| compound | system | theory | remark | log10 of the defect diffusivity along [1-10] in cm²/s at 300 °C |
|---|---|---|---|---|
| the Cu vacancy on Al-terminated C2/m CuAl(11-1) | top atoms shifted to the lowest form found in the cut's own cell, cell with β = 125° | r2SCAN + transition-state theory with r2SCAN vibrations | this method missed its lab check on pure metals' adatoms; a lower path may exist; another, rearranged cut of this plane is lower; this form of the face wouldn't be stable in equilibrium | -14.8 |